Ir (Fm$\bar{3}$m, no. 225), (111) cleavage with Ge replacing Ir atoms at the fracture plane, 1 Ge per 4 primitive in-plane unit cells (planar density 3.91 × 10¹⁴ cm⁻²), electrically neutral cell, cleaved between layers initially 2.22 Å apart, Ge on the relaxed fracture surface; DFT-r2SCAN; E$_{vac}$ − E$_{F}$ (of the face with Ge): 5.1 eV
Ge (Fd-3m), cleavage through a sheet of P on Ge sites in the (111) plane, 1.79 P per nm² or 1 per 4 primitive cells of the plane, neutral cell, cut between atomic planes 2.46 Å apart, with P on the relaxed surface after cleaving; DFT-r2SCAN; E$_{vac}$ − E$_{F}$ (of the face with P): 4.9 eV
AlP (F-43m), (100) surface, 19.2 Å slab, relaxed in the 1×1 cell, cut between atomic planes 1.37 Å apart, with Al outermost on one side and P on the other; DFT-r2SCAN (remark: may depend on the slab's thickness); E$_{vac}$ − E$_{F}$ (on the side cut with Al outermost): 4.4 eV; E$_{vac}$ − E$_{F}$ (on the side cut with P outermost): 6.2 eV
TaN (P-6m2), cleavage through a sheet of interstitial C in the (10-10) plane, WC-type structure, 2.95 C per nm² or 1 per 4 primitive cells of the plane, neutral cell, cut between atomic planes 1.70 Å apart, with N outermost on one side and Ta on the other, with C on the relaxed surface after cleaving; DFT-r2SCAN (remark: r2SCAN probably overstates the clean faces' magnetism; the clean faces are a reconstruction, which may need heat to form); E$_{vac}$ − E$_{F}$ (of the face with C, on the side cut with Ta outermost): 3.5 eV